Calculated properties

1. CuSTeY (space group R-3m): HSE06 calculated band gap E_g 1.93 eV
2. CaNbO4 (space group P-1): HSE06 calculated band gap E_g 4.70 eV